| Formula | Symmetry | System | Theory | Result | lab value |
|---|---|---|---|---|---|
| RuCoFeCr | #119 | (1+1) SL | DFT (LDA) | density of states N(E) averaged over approximately EF ± 0.4 eV 1.380 states/eV per atom; spin polarization near the Fermi level -1.31 %; largest atomic spin magnetic moment 0.646 μB | - |
| GaPd2CaSr | #3 | (2+2) SL | PET-OMat-S (machine-learned potential) | K0 52 GPa | - |
| GaInP2 | #156 | (3+3) SL | DFT-PBEsol | K0 73 GPa | - |
| Sr2Y2O4IBr | P4mm | 1 + 1 superlattice | DFT (r2SCAN) | reciprocal of the direction-averaged inverse hole effective mass 2.607 m_0 | - |
| Sn2MgCaO6 | #38 | (1+1) SL | HSE06+BSE | index of refraction n at a wavelength of 589 nm accounting for electron-hole attraction 2.025 | - |
| Sn2GaPtBa | #107 | - | MACE-MPA-0 (machine-learned potential) | atomic volume 26 A^3/atom | - |
| Sc2HfZrN4 | P4/mmm | 2 + 2 superlattice | DFT-PBEsol | heat of formation -2.1 eV atom⁻¹ | - |
| Zr2TeSe | #26 | - | DFT (r2SCAN) | atomic volume 23 A^3/atom | - |
| fluorite-type PtAl2 | Fm-3m | - | DFT (r2SCAN) | lattice constant a 5.901 Å; ρ 8.050 g/cm^3; average nearest-neighbour interatomic distance 2.555 Å; mean bond length at the Pt site for 8-fold coordination 2.555 Å | a = 5.922 Å (cubic), density 7.963 g/cm³ (X-ray) |
| ZrRb2I3Br3 | #160 | (1+1) SL | DFT (LDA) | atomic volume 34 A^3/atom | - |
| Sn4CoOs | #97 | - | DFT (r2SCAN) | density of states N(E) averaged over approximately EF ± 0.4 eV 0.603 states/eV per atom | - |
| AlCoRuTa | #216 | - | DFT (r2SCAN) | density of states N(E) averaged over approximately EF ± 0.4 eV 0.341 states/eV per atom; spin polarization near the Fermi level 96.43 %; largest atomic spin magnetic moment 1.156 μB | - |
| NbTaS4 | #156 | (2+2) SL | optB88-vdW | density of states N(E) averaged over approximately EF ± 0.4 eV 0.563 states/eV per atom | - |
| CuNiLaNaAs2 | #156 | (1+1) SL | DFT-PBEsol | density of states N(E) averaged over approximately EF ± 0.4 eV 0.548 states/eV per atom; G_Hill 33.00 GPa; VRH Young's modulus 82.59 GPa; Γ-point frequency of the computational cell's topmost phonon branch 247.2 1/cm; Poisson's ratio νH in the Hill approximation 0.251; longitudinal wave velocity of the polycrystalline aggregate 4.050 km/s | - |
| CoFeMn2 | #38 | (1+1) SL | vdW-DF2 | calculated energy gap 0.0 eV | - |
| SiP | - | sheet, two monolayers in the same orientation, phosphorus above phosphorus | HSEsol | E_vac − E_CBM 4.4 eV | - |